Simulation summary

Crystal	Space group	Case	Method	Change in volume [%]
tetragonal Y2Se2Te	I-4m2	at 2 GPa	PBEsol	-3.661
tetragonal AlGe2TaO6	P4/mmm	at 10 GPa	PBEsol	-4.451
hexagonal InAlN2	P-6m2	at 8 GPa	r2SCAN	-4.086
hexagonal Hf5CuSn3	P63/mcm	at 2 GPa	PBEsol	-1.494